When BaYCuFeO5 in P4mm is calculated with r2SCAN, the K_0 is 125 GPa.
We ran r2SCAN+U on CaLaFeMoO6 in Pc, monoclinic and found that its K_0 is 179 GPa.
We ran HSE06 on Mg3NF3 in Pm-3m and found that its calculated lowest direct bandgap is 5.36 eV.
When Nd2Fe15Al2 in R-3m is calculated with r2SCAN, the ρ is 7.18 g/cc, the energy relative to competing phases is 102 meV per atom and the DOS at E_F is 0.79 per eV per atom.